Computed values

trigonal Ni$_{2}$Al$_{3}$ intermetallic (P-3m1), vacancy-mediated Si diffusion, Al-substitutional, in a pair with V_Al, rich limits at Δμ$_{i}$ = 0 or zero vacancy formation energy, whichever is reached first, without other compounds / r2SCAN (remark: this method missed its lab check; diffusion in real samples may be far faster) / Q with thermal equilibrium vacancies (Ni-rich limit): 3.17 eV / Q with thermal equilibrium vacancies (Al-rich limit): 4.23 eV
elemental silicon-I, substitutional Bi adjacent to substitutional Sb, total spin moment of 1 μB in the +1 charge state and 0 μB in the 0 charge state / HISS (remark: it has rearranged away from the named sites; the pair isn't bound at some charges; such values missed their lab check) / vertical absorption energy for exciting an electron from the defect at charge 0 to the conduction band: 0.76 eV / vertical emission energy for radiative hole capture at charge state 0: 0.66 eV
amorphous-phase AlN, reaction Al-N + CH3OH → Al-OCH3 + H-N of one molecule with one Al-N bond, one 1.86 Å bond, chosen for its low-lying saddle point, between the attacked Al (bonded to 4 N) and the leaving N (bonded to 4 Al, at 86°, 107° and 162° to the bond) / PBE0-D3(BJ) on r²SCAN+rVV10 geometries (remark: the same calculation in r2SCAN+rVV10 missed its lab check on reaction energies; a learned potential made the glass; other bonds change too; the search is unsure in glasses with a metal; the molecule falls apart with no barrier; the attacked bond doesn't fully break) / reaction energy relative to the gas-phase molecule and the pristine glass (negative = exothermic): 1.37 eV
diamond (110) (H-terminated apart from the reacting site), reaction H(g) + Cl* → HCl(g) (abstraction by a radical) at a surface C atom, next to an H-covered C atom, in-plane cell area 1.07 nm² / RPBE//r²SCAN+rVV10 (remark: r2SCAN+rVV10 missed its lab check on barriers; no saddle was found) / overall activation energy, largest rise from any state to a later one, with desorption included: 0.00 eV
Ni3Si (Pm-3m), L12 structure, in shear on (111) along [11-2], other stresses relaxed / r2SCAN (remark: past the first instability in r2SCAN) / volumetric strain at a shear strain of 21%: 1.1 %
AlN(10-10) clean surface, neutral Y atom on Al's site, 1.23 nm² slab cell / r²SCAN+rVV10 (remark: this method missed its lab check) / total-energy difference E$_{surface}$ layer − E$_{6th}$ layer: -2.38 eV / energy change on moving the atom from the sixth layer to the second layer: -0.39 eV / E$_{seg}$(6→4), negative = favourable: -0.09 eV
bare InAs(110), band of the antisymmetric deformation of CH3 bonded to Si (mixed with the antisymmetric deformation of CH3 bonded to N; 7 modes per cell) at the reacting site after the step SiMe3(NMe2) → SiMe3* + NMe2*, lateral cell size 1.6 nm² / r²SCAN+rVV10 (remark: the product may have lower forms) / harmonic vibrational frequency (intensity-weighted average): 1433 cm^-1 / harmonic vibrational frequency upon H-to-D isotopic substitution: 1034 cm^-1
supported Ti_2 cluster on bare c-TaN(100) with a distorted substrate, minimum-energy configuration found, non-reacted with the surface / r²SCAN+rVV10 (remark: this method missed its lab check; the intact adatom is only metastable; rests on an intact structure that is metastable against reacting with the surface; the slab's magnetism may be an artefact; a soft, vacancy-free slab, unlike the real crystal) / energy per atom to break the cluster up completely into isolated adatoms on the surface: 0.44 eV / single-atom removal energy, referenced to an isolated adatom on the surface: 0.87 eV
the gas-phase ion-pair formation e⁻ + Sb(tBu)Cl2 → SbCl2⁻ + tBu⁺ + e⁻ / PBE0-D3(BJ)//ωB97X-D3(BJ) (remark: not checked against measurements; a ground state's spin is unsure) / thermochemical threshold at 0 K: 7.09 eV
Co(EtCp)2 adsorbed on Si-terminated CoSi2(111) precovered with 8.1 H per nm², simulation cell of 1.49 nm² in the surface plane / rev-vdW-DF2 (remark: the layer has a lower arrangement that the search missed) / nearest surface Si distance from adsorbate C: 2.00 Å / longest C–C bond in the adsorbed species: 1.53 Å / d$_{max}$(Co-C) within the adsorbate: 2.09 Å
zincblende Si$_{0.5}$Ge$_{0.5}$, B-for-Si substitution adjacent to a Si monovacancy, an ordered alloy, charge 0, Cs symmetry, atom: the defect's B, with 4 Ge as neighbours / r2SCAN (remark: the cell may be too small; may depend on the cell's size and k-points) / single-atom spring constant k$_{max}$ along the stiffest direction with all other atoms clamped: 12.2 eV/Å² / self-force constant along the middle principal axis with the rest of the lattice frozen: 11.6 eV/Å² / smallest eigenvalue of the on-site force-constant matrix with all other atoms held fixed: 8.87 eV/Å²
low-cristobalite SiO$_{2}$(101) (single-silanol coverage: 4.9 nm⁻²), band of the Si-O stretch of OH bonded to Si (mixed with the motion of the slab's own bonds; bend of OH bonded to Si; the 2nd highest in wavenumber of 3 such; 2 modes per cell) at the reacting site after the step O-H* + Si(nPr)(OMe)3 → O-Si(OMe)3* + C3H8, lateral cell size 1.6 nm² / PBEsol (remark: not checked against measurements; the product may have lower forms) / per-cell infrared absorption intensity for light polarized normal to the surface: 120 km/mol
Si/Ti-terminated TiSi(210) with one Ti atom 0.8 Å below the surface replaced by Ag, b < c < a setting / RPBE on rescaled rev-vdW-DF2 geometries (remark: the same calculation in rev-vdW-DF2 missed its lab check on pure metals) / substitution energy E$_{sub}$ (Ag on the Ti site, elemental solid reference states): 1.99 eV / segregation energy ΔE$_{seg}$ referenced to a like site 5.1 Å beneath the surface (negative values favour this site): -1.22 eV
hexagonal vanadium(III) nitride (VN) (P-6m2), vacancy-mediated Hf diffusion, substituting for V, as a complex with a vacant V site / optB86b-vdW on r²SCAN geometries (remark: not checked against measurements; a structure wasn't relaxed in its final electronic state) / binding energy of the solute–vacancy pair (positive values mean binding): 0.83 eV
monoclinic Ni$_{3}$Sn$_{4}$ intermetallic (C2/m), Ni3Sn4-type structure, axes b < c < a, β = 105°, in shear on (100) along [010], other stresses relaxed / r2SCAN / ε$_{⊥}$ (normal to the slip plane) at shear strain γ = 21%: 0.8 % / ε$_{⊥}$ (normal to the slip plane) at shear strain γ = 24.5%: 1.6 % / ε$_{⊥}$ (normal to the slip plane) at shear strain γ = 26.2%: 2.4 % / ε$_{⊥}$ (normal to the slip plane) at shear strain γ = 28%: 6.1 %
adlayer of Cp on Al/Cu-terminated η2-CuAl(001) (axes b < c < a), simulation cell of 1.48 nm² in the surface plane / rev-vdW-DF2 / WF at 4.7 per nm²: 4.55 eV / average QTAIM (Bader) charge per adsorbate at 4.7 nm⁻²: -0.67 e